Simulation summary

We ran r2SCAN meta-GGA on orthorhombic Co₅Ca₂Ge₄ in Fmmm, #69 and found that its average volume per atom is 16.0 Å³ per atom.

When cubic InCu₂Sm in Fm3̄m, #225 is calculated with r2SCAN meta-GGA, the density of states at the Fermi energy is 0.32 per eV per atom.